DFT results

Task: estimate the rev-vdW-DF2 result for Ru(CH3NC(CH3)NCH2)(Me-amd) adsorbed on Al-terminated RuAl(100) (Me-amd: N,N'-dimethylacetamidinate).
Answer: shortest bond from adsorbate Ru to surface Al 2.48 Å, shortest bond from adsorbate C to surface Al 2.43 Å, shortest bond from adsorbate N to surface Al 1.97 Å, longest Ru-C bond length within the adsorbate 2.13 Å, longest C-N bond length within the adsorbate 1.47 Å and longest C-C bond length within the adsorbate 1.51 Å